Simulation summary

r2SCAN + a Boltzmann size-effect model gives Ti3B4 (Immm) ((101) top surface, current in that plane and perpendicular to [010], single crystal with fully diffuse surfaces) (remark: not checked against measurements; its bulk resistivity comes from a calculation that missed its lab check) a film resistivity ρ at t = 5 nm, T = 295 K of 45.5 μΩ·cm, a film resistivity ρ at t = 10 nm, T = 295 K of 32.6 μΩ·cm and a film resistivity ρ at t = 20 nm, T = 295 K of 25.6 μΩ·cm. PBEsol gives the band of the Si-O stretch of OH bonded to Si (mixed with the motion of the slab's own bonds; bend of OH bonded to Si; the higher in wavenumber of 2 such; one mode per cell) at the reacting site after the step O-H* + HfCl4 → O-HfCl3* + HCl on hydroxylated α-cristobalite SiO2(101) (single silanols, 4.9 OH/nm²) (slab model with a cell area of 1.6 nm²) (remark: not checked against measurements; the product may have lower forms) an IIR per cell (E ⊥ surface) of 3.0 km/mol. HSE06-D3(BJ)//r2SCAN+rVV10 predicts that the etch reaction CoCl2(s) + 2 Hacac(g) → Co(acac)2(g) + 2 HCl(g) of CoCl2 in its bulk form (R-3m) (remark: only r2SCAN+rVV10 has a lab check's verdict; another spin state is close in energy) has a ΔE_overall per atom removed of 1.90 eV. PBE0-D3(BJ)/SMD//B3LYP-D4 gives the aqueous reaction of water with the SiO2 model cluster Si(OH)3-OSi(OH)3 that breaks the Si–O bond (neat H₂O, associative path, 2 added explicit H₂O) (remark: this method missed its lab check; the change with temperature is unreliable) a base-10 logarithm of the per-bond Eyring rate (s⁻¹) in neat water at 80 °C of -1.3 and a base-10 logarithm of the per-bond Eyring rate (s⁻¹) in neat water at 160 °C of -0.7. r2SCAN predicts that N (interstitial) at the CSL interface between MoSi2(110) (tetragonal) and TaN(0001) (WC prototype, Ta-terminated) (A = 0.71 nm² per solute, coincidence lattice of 4:9 surface meshes, azimuthal rotation 0.1°, TaN strained by 2.8% and 2.5%) (remark: this method missed its lab check; an idealized interface, with no sites tried inside the TaN; the host has moments that may be an artifact; the conductor would break within itself first) has a solute-induced change in the work of separation per solute atom in the Rice-Wang model, solute on the MoSi2 side after fracture (negative = embrittling) of -0.20 eV and a change in work of separation per unit area, solute on the MoSi2 fracture surface of -0.05 J m-2. r2SCAN+rVV10 predicts that Hf,C-codoped wurtzite AlN with 8.33% of the cation sites occupied by Hf and 8.33% of the anion sites by C (zero stress, one Al44Hf4C4N44 special quasirandom structure (SQS)) has a c-axis longitudinal acoustic velocity with piezoelectric stiffening of 9.62 km s⁻¹. transition-state theory on r2SCAN+rVV10 gives butanethiol adsorbed on β-Si3N4(0001) with Si-H and NH surface densities of 6.0 and 6.0 nm⁻² (1.50 nm² periodic slab model) (remark: not checked against measurements) an Arrhenius parameter Ea of molecular desorption at 250 °C of 0.44 eV, a log10 of the pre-exponential for desorption of the adsorbed molecule without reaction, in s⁻¹, at 250 °C of 16.7, a log10 of the rate coefficient for molecular desorption in s⁻¹ at 150 °C of 11.3, a log10 of the rate coefficient for molecular desorption in s⁻¹ at 250 °C of 12.4 and a log10 of the rate coefficient for molecular desorption in s⁻¹ at 350 °C of 13.0. r2SCAN gives a Ga atom (bonded to 4 O; 2.62 Å from the defect) at interstitial H (charge +1; as a hydroxyl; nearest metals Zn at 2.5 Å, In at 2.6 Å, Ga at 2.6 Å, In at 3.3 Å and Ga at 3.4 Å) in amorphous 4:2:3 indium-gallium-zinc oxide (remark: such values missed their lab check; a learned potential made the glass; includes a lasting rearrangement of the glass) a ⁷¹Ga QCC (C_Q) of 18.9 MHz and a quadrupole asymmetry parameter η of 0.34. scalar-relativistic r2SCAN gives the zirconium–iodine neutral-atom pair in isolation (energetically most favorable electronic state identified) an energy of the HOMO with the atoms 1.4 Å apart of -3.60 eV, an energy of the HOMO with the atoms 1.5 Å apart of -3.69 eV, an energy of the HOMO with the atoms 1.6 Å apart of -3.52 eV, an energy of the HOMO with the atoms 1.8 Å apart of -3.33 eV, an energy of the HOMO with the atoms 2 Å apart of -3.33 eV and an energy of the HOMO with the atoms 2.2 Å apart of -3.48 eV. r2SCAN gives an In atom (neighbours O at 2.10, 2.11, 2.19, 2.26, 2.32 and 2.51 Å; nearest metal Ga at 3.22 Å; 4.41 Å from the defect) at interstitial H (charge 0; as H on metal; nearest metals Zn at 1.7 Å, Zn at 1.8 Å, Ga at 2.9 Å, Zn at 3.4 Å and Zn at 3.5 Å) in amorphous InGaZnO4 quenched at 3 K/ps (remark: a learned potential made the glass; this form is never the stable one in HSE06) a s-orbital spin population in the atom's PAW sphere of -0.003 electrons, an on-site p spin magnetisation within the PAW radius of -0.001 electrons and a d component of the site-projected spin magnetisation (PAW sphere) of 0.003 electrons. rev-vdW-DF2 gives the reaction MoOF3* → MoOF2* + F* on Mo(321) (remark: this method puts whole depositions too far uphill) a reaction energy with each species adsorbed separately of -0.75 eV. HSE06 on r2SCAN+rVV10 geometries predicts that rutile TiO2 ((100) film strained 50% of the way to the lattice of SnO2, space group Pnn2) (remark: not checked against measurements) has a computed band-gap energy of 3.56 eV.